{"formula": "Bi5PbSnBa4", "sg": "No. 6", "xc": "AM05", "remark": "doubtful: it includes the strain energy of another functional's geometry", "formation energy [eV/atom]": -0.66}
{"formula": "Mo2VCsO8 (10-10) surface", "sg": "No. 164", "case": "9.8 Å film", "xc": "DFT-HSE06", "E_vac − E_VBM [eV]": 6.00}
{"formula": "Cu2LaF6", "sg": "No. 12", "xc": "DFT-PBEsol", "atomic volume [Å3/atom]": 14.7}
{"formula": "Ga7Te10", "sg": "R32", "xc": "HISS", "computed widest band gap in the vicinity of the Fermi level [eV]": 1.860, "computed HOMO-LUMO gap [eV]": 1.860}